Within r²SCAN+D3, double hexagonal close-packed lanthanum is found to have a local spin moment on La of 0.00 Bohr magnetons.
Within BLYP, C15 LaRu2 [Fd-3m] is found to have a local spin moment on La of 0.00 Bohr magnetons and a local spin moment on Ru of 0.00 Bohr magnetons.
La5Si3 [I4/mcm, No. 140] was studied in HSE06, where its local spin moment on La equals 0.35 Bohr magnetons.